Q: What does r²SCAN give for Cd2RaRb2O4 [No. 12]?
A: The EFG tensor eigenvalue V_zz for Cd is -22.6 ×10²¹ V/m² and the EFG asymmetry parameter η at the Cd site is 0.33.

Q: What does r2SCAN shifted to the HSE06 gap give for W2Ag3Na3O6F6 [No. 148]?
A: The refractive index perpendicular to the c axis at 589 nm is 1.95 and the refractive index n_c at 589 nm is 1.78.